Crystal & Space group & System & Functional & ΔHf [eV atom⁻¹] \\
\hline
Cu2SiS3 & Cmc21 & - & r2SCANh & -0.59 \\
Ca2Os2O7 & Imm2 & - & r2SCAN & -2.02 \\
Mn-Pt-Be compound Mn3PtBe & R3m & - & r2SCAN & -0.34 \\
cesium silver cobalt oxide (Cs3AgCoO4) & P1 & - & r2SCAN & -1.18 \\
CaBrCl & P21/c & - & PBE & -2.23 \\
Ta4Mo7B8 & Immm & no spin & PBE & -0.56 \\
AgCuTiCl6 & R3 & - & HSE06 & -1.21 \\
LiSrN & P42/mmc & - & r2SCANh & -0.59 \\
Ag2CdSe2 & P21 & - & r2SCAN+rVV10 & -0.33 \\
NH4PBr4 & C2/m & - & r2SCAN+D4 & -0.49 \\
titanium nickel germanide (TiNiGe) & Pnma & - & r2SCAN & -0.70 \\
Mo2Te3S & P-1 & - & r2SCAN+D4 & -0.46 \\